DFT results

HSE06 gives Ba3TiO5 (P4/ncc) a theoretical bandgap of 4.5 eV. HSEsol gives ordered CsLiSe0.5S0.5 (Pmma, orthorhombic) a formation energy from the elements of -1.3 eV per atom. r2SCAN predicts that Zr3PbB5 (P-3m1, trigonal) has a formation energy from the elements of -0.9 eV per atom. r2SCAN predicts that Y2NiAl8 (P4/mmm, tetragonal) has a theoretical density of 3.82 g/cm³, a decomposition energy (negative if stable) of 34 meV per atom, a cohesive energy of the solid of 4.25 eV per atom and a DOS at EF of 0.26 per eV per atom.